Task: estimate the r²SCAN+rVV10 result for CaCu3Se3 (space group R-3).
Answer: bulk modulus 58 GPa

Task: estimate the r²SCAN+rVV10 result for S₇F₄₈Te (space group Im-3m).
Answer: magnetic moment 0.00 μB per atom

Q: What does r²SCAN give for Ba3Ag2S4 (space group C2/c)?
A: The bulk modulus is 46 GPa.

Task: estimate the HSE06 result for ZnAg₂GeTe₃Se (space group Cm).
Answer: calculated band gap 0.40 eV

Task: estimate the r²SCAN+rVV10 result for BiSb3Te6 (space group R3m).
Answer: formation energy -0.17 eV per atom

Q: What does r²SCAN+rVV10 give for AlCdCuS₃ (space group Cm)?
A: The formation energy is -0.88 eV per atom.

Task: estimate the RPBE result for Cu₂V(001) surface (space group I4/mmm).
Answer: adsorption energy of H by RPBE -0.03 eV, adsorption energy of S by RPBE -1.67 eV and adsorption energy of H less that of S by RPBE 1.64 eV

Task: estimate the HSE06 result for Bi₄SeS₅ (space group C2/m).
Answer: calculated band gap 0.99 eV

Task: estimate the r²SCAN result for Y2ZrCo2 (space group Immm).
Answer: largest atomic moment 0.80 μB, magnetisation 0.00 T, size of the spin polarisation at Fermi level 0.00 % and lead of parallel spins over the best other order -9 meV per magnetic atom

Task: estimate the PBEsol result for TlCu4S3 (space group P4/mmm).
Answer: density 6.87 g/cm³ and states at Fermi level 0.44 per eV per atom

Task: estimate the r²SCAN+rVV10 result for HfLa₃O(111) surface (space group Pm-3m).
Answer: surface energy 1.27 J/m²

Task: estimate the r²SCAN+rVV10 result for a neutral Mn vacancy in MgMnTe2 (space group P-4m2) (Mn-rich).
Answer: formation energy 3.06 eV